First-principles data

LAK on r2SCAN geometries run on amorphous mixed oxide of indium, gallium and zinc in the atomic proportions 2:3:1, O atom (bonded to 1 In and 2 Ga; 2.88 Å from the defect) at an O vacancy holding two H (charge +2; as one H on metal and a hydroxyl; the missing O was bonded to 1 In and 2 Ga; nearest metals Ga at 1.9 Å, In at 2.1 Å, Ga at 2.5 Å, In at 3.1 Å and Ga at 3.5 Å) (remark: such values missed their lab check; a learned potential made the glass) finished: NQCC C_Q for ¹⁷O = 3.87 MHz
r2SCAN+rVV10 on r2SCAN geometries run on an extra Ag atom in amorphous Zr2Al2O7, charge +1, Fermi level at mid-gap, mean over cells' lowest sites (remark: not checked against measurements; a learned potential made the glass) finished: incorporation energy with respect to bulk Ag = 1.55 eV, solution energy (atomic Ag reference) = -1.62 eV
ωB97M-V/SMD//B3LYP-D4 with no outer waters run on aqueous [Hf(C2H4NO2)2(OH)3]⁻, pentagonal bipyramidal, singlet, ligand bound by 2 amine N and 2 carboxyl O; ligand, in any protonation state: glycinate finished: smallest Hf–O_carboxyl WBI = 0.40, Hf–O(ligand carboxyl) Wiberg bond order (max.) = 0.43, lowest Wiberg bond order from Hf to the ligand's amine N = 0.33, max Hf–N(amine, ligand) WBI = 0.34, Hf–OH Wiberg bond index = 0.73
r2SCAN on r2SCAN+rVV10 geometries run on amorphous-phase GeS2, reaction S-S + H2 → S-H + H-S of one molecule with one S-S bond, on average for 2 bonds taken as representative (remark: barely checked against measurements; a learned potential made the glass; probably about 0.2 eV too low, to judge by coupled cluster on molecules; many such bonds gave no path; at some sites it includes a lasting rearrangement of the glass) finished: saddle-point energy (isolated molecule + pristine glass taken as zero) = 2.14 eV